First-principles data

Within HSE06 + SOC, the MgSeTe (Te fraction 0.0625)–InGaAs (In fraction 0.375) heterointerface on a (110) InP substrate (remark: this method failed a lab check: barrier for electrons) is found to have a band offset CBM(In0.375Ga0.625As) − CBM(MgSe0.9375Te0.0625) of -1.04 eV.
P42/mnm CrO2(110) on R-3m B6As(10-11) was studied in r²SCAN+rVV10, where its minimum interfacial distance equals 1.41 Å and its dipole potential step across the interface equals 0.372 eV.
Within r²SCAN+rVV10 with HSE06 band edges, a tetragonal TaO2(100) contact to cubic HfO2(110), lattice match 3 (remark: this method failed a lab check: a barrier's change between two metals on one substrate) is found to have an n-type Schottky barrier height of 0.567 eV and a p-type Schottky barrier height of 4.87 eV.
Within r2SCAN, WSi2/BAs(110) is found to have a specific interface energy γ_i of 2.10 J m⁻².
HfTaC2 (R-3m) was studied in r2SCAN, where its energy released upon reaction with solid Ni equals 0.00 eV per Ni atom and its mass of Ni taken up in step 1 relative to initial sample mass equals 0.0 %.
Within r²SCAN+rVV10 with HSE06 band edges, a CsCl-type TbZn(110) contact to cubic GaSb(110) (remark: this method failed a lab check: a barrier's change between two metals on one substrate; 4f levels left out) is found to have an n-type Schottky barrier height of 0.400 eV and a p-type Schottky barrier height of 0.214 eV.
Within r²SCAN+rVV10 with HSE06 band edges, a film of hexagonal MoS2(0001) on cubic InP(111)A, lattice match 2 is found to have a band offset VBM(MoS2) − VBM(InP) of -0.800 eV and a band offset CBM(MoS2) − CBM(InP) of -0.736 eV.
zeta-Ti4N3 was studied in r²SCAN+rVV10, where its r2SCAN+rVV10 work of adhesion W_ad with α-Al₂O₃(0001) equals 1.65 J m⁻².
1L-PtSe2/1L-SnS was studied in r²SCAN+rVV10 with HSE06 band edges (remark: this method failed a lab check: barrier for holes), where its band offset VBM(SnS) − VBM(PtSe2) equals 0.508 eV.
Pt(111) on WO3(001) (monoclinic tungsten trioxide structure) was studied in r²SCAN+rVV10 with HSE06 band edges, where its n-type Schottky barrier height equals 0.365 eV.
Within r²SCAN+rVV10 with HSE06 band edges, a film of orthorhombic Sc2Te3(001) on cubic BeSe(110) is found to have a band offset VBM(Sc2Te3) − VBM(BeSe) of 1.71 eV and a band offset CBM(Sc2Te3) − CBM(BeSe) of -1.30 eV.
The (110) facet of CuBC4N4 (P-43m) was studied in r2SCAN, where its VBM depth below vacuum equals 7.28 eV.
monolayer PdS2 on Ti3C2Cl2 was studied in r²SCAN+rVV10 with HSE06 band edges (remark: this method failed a lab check: a barrier's change between two contacts, against spectra), where its n-type Schottky barrier height equals 0.624 eV and its p-type Schottky barrier height equals 1.61 eV.
Within r²SCAN+rVV10, a film of marcasite-type NiSb2(010) on hexagonal TaB2(10-11), lattice match 4 is found to have a work of separation W_sep of 1.28 J m⁻², a minimum interfacial distance of 2.08 Å and a V_CPD of 0.262 eV.
I4/mcm Mo5Si3(110) on Ibam Ba2ZnSb2(010) was studied in r²SCAN+rVV10, where its minimum interfacial distance equals 2.81 Å and its dipole potential step across the interface equals 2.08 eV.
a film of α-Al(100) on cubic TaN(100) was studied in r²SCAN+rVV10, where its work of separation W_sep equals 1.86 J m⁻², its minimum interfacial distance equals 2.80 Å and its V_CPD equals 1.22 eV.
a film of rhombohedral As(0001) on tetragonal Cu2HgGeS4(110) was studied in r²SCAN+rVV10 (remark: this method failed a lab check: work of separation), where its work of separation W_sep equals 0.355 J m⁻².
Al2Ba2O5 on GaN was studied in dielectric-dependent PBE0 (remark: a learned potential made the glass), where its theoretical dielectric film band gap (E_g) equals 5.55 eV.
Ru3Si on amorphous ZrO2 was studied in r2SCAN (remark: a learned potential made the glass; this method failed a lab check: effective work function on HfO₂), where its effective work function equals 4.41 eV.
a film of tetragonal GeO2(110) on cubic CdSe(110) was studied in r²SCAN+rVV10 with HSE06 band edges, where its band offset VBM(GeO2) − VBM(CdSe) equals -2.13 eV and its band offset CBM(GeO2) − CBM(CdSe) equals 0.234 eV.
Within r²SCAN+rVV10, a film of orthorhombic Rb2S5(001) on cubic BaSnO3(100) is found to have a work of separation W_sep of 0.653 J m⁻², a minimum interfacial distance of 2.72 Å and a dipole potential step across the interface of -0.604 eV.
P4/nmm SmSF(001) on Pm-3m KMnF3(100) was studied in r²SCAN+rVV10, where its work of separation W_sep equals 0.629 J m⁻², its minimum interfacial distance equals 2.39 Å and its dipole potential step across the interface equals 1.18 eV.
P-6m2 NbN(10-10) on Pnma FeB(001), fit 2 was studied in r²SCAN+rVV10, where its work of separation W_sep equals 2.55 J m⁻², its minimum interfacial distance equals 1.44 Å and its V_CPD equals 0.775 eV.
a bcc Na(100) contact to cubic CoO(100) was studied in r²SCAN+rVV10 with HSE06 band edges (remark: this method failed a lab check: a barrier's change between two metals on one substrate), where its n-type Schottky barrier height equals 1.46 eV and its p-type Schottky barrier height equals 2.15 eV.
Within r²SCAN+rVV10, a film of hexagonal Mg(0001) on rhombohedral KYS2(10-14), lattice match 3 is found to have a minimum interfacial distance of 2.59 Å and a dipole potential step across the interface of 1.04 eV.
Within r²SCAN+rVV10, a film of monoclinic HfTe3(001) on cubic CdTe(110) (remark: this method failed a lab check: work of separation) is found to have a work of separation W_sep of 0.229 J m⁻².
TiSi on Si(111) was studied in r2SCAN, where its specific interface energy γ_i equals 1.32 J m⁻².
Within r²SCAN+rVV10, R-3c NaNO3(10-14) on Fm-3m SrO(100) is found to have a work of separation W_sep of 0.341 J m⁻², a minimum interfacial distance of 2.43 Å and a dipole potential step across the interface of 0.0654 eV.
a film of tetragonal Ba2HfS4(001) on rhombohedral BaNiF6(10-10) was studied in r²SCAN+rVV10 with HSE06 band edges, where its band offset VBM(Ba2HfS4) − VBM(BaNiF6) equals 2.98 eV and its band offset CBM(Ba2HfS4) − CBM(BaNiF6) equals 0.619 eV.
a film of L21 Co2FeSi(111) on tetragonal Ag2BaGeS4(100) was studied in r²SCAN+rVV10, where its minimum interfacial distance equals 2.23 Å and its dipole potential step across the interface equals -0.327 eV.
a hexagonal Ti2InN(0001) contact to sulvanite-type Cu3TaTe4(110) was studied in r²SCAN+rVV10 with HSE06 band edges (remark: this method failed a lab check: a barrier's change between two metals on one substrate), where its n-type Schottky barrier height equals 0.590 eV and its p-type Schottky barrier height equals 1.04 eV.
Within r²SCAN with HSE06 band edges, WC/AlGaAs2(001) (remark: this method failed a lab check: a barrier's change between two contacts on one III–V crystal; this method failed a lab check: a barrier's change between two nitrides or other such compounds on Si or Ge) is found to have an n-type Schottky barrier height of 0.886 eV and a p-type Schottky barrier height of 0.853 eV.